{"compound": "tetragonal RuCa6O8", "space_group": "I4/mmm", "system": "Ru_Ca^{×}, 30-atom supercell, referenced to the pure elements", "method": "r²SCAN", "remark": "doubtful: the reference from which the result counts may be unsound", "energy of formation [eV]": 5.83}
{"compound": "elpasolite-type K2LiFeF6", "space_group": "Fm-3m", "system": "neutral Li vacancy, 40-atom cell, from the pure elements", "method": "GGA-PBEsol", "energy of formation [eV]": 4.80}
{"compound": "monoclinic Al5Ag3", "space_group": "P2/m", "system": "Al_Ag^{×} (next to 5 Ag and 7 Al), 32-site supercell, μ_Ag at the Ag-rich limit", "method": "LDA", "remark": "doubtful: it includes the strain energy of another functional's geometry", "energy of formation [eV]": 0.41}
{"compound": "Mg2Sc6N", "space_group": "Fm-3m", "system": "neutral Sc interstitial, 36-atom cell, from the pure elements", "method": "r²SCAN", "energy of formation [eV]": 3.48}